Calculated properties

Q: What does rev-vdW-DF2 give for a NiI₂ surface species on NiSi(010) with Ni and Si in the outermost layer (axis lengths b < a < c)?
A: The ΔE_ZPE,ads is 0.03 eV, the Bader charge on the adsorbate (net) is -0.63 e, the work function change upon adsorption at one adsorbate per 1.16 nm² is -0.10 eV and the ω_max of the adsorbate (harmonic) is 234 cm-1.

Task: estimate the rev-vdW-DF2 result for SiBr2Cl2 adsorbed on Si-terminated ZrSi2(021) (axes c < a < b).
Answer: ΔE_ZPE,ads 0.02 eV, Bader charge on the adsorbate (net) -0.06 e, work function change upon adsorption at one adsorbate per 0.92 nm² -0.30 eV and ω_max of the adsorbate (harmonic) 580 cm-1

Q: What does rev-vdW-DF2 give for Al(N(CH3)2)2(dmap) adsorbed on Al/Cu-terminated η2-CuAl(001) (axes b < c < a) (dmap: 1-dimethylamino-2-propoxide)?
A: The ΔE_ZPE,ads is 0.09 eV, the Bader charge on the adsorbate (net) is -0.71 e, the work function change upon adsorption at one adsorbate per 1.48 nm² is -1.55 eV and the ω_max of the adsorbate (harmonic) is 3029 cm-1.